First-principles data

crystal; case; method; remark; ¹⁷O quadrupole coupling C_Q (eQV_zz/h) [MHz]; electric field gradient asymmetry parameter
amorphous In-Zn oxide (In:Zn = 5:1); "O atom (bonded to 3 In; 3.25 Å from the defect) at an O vacancy (charge 0; the missing O was bonded to 3 In; nearest metals In at 1.8 Å, In at 1.9 Å, In at 2.4 Å, Zn at 3.0 Å and In at 3.8 Å)"; DFT (r2SCAN); "such values missed their lab check; a learned potential made the glass"; -4.87; 0.86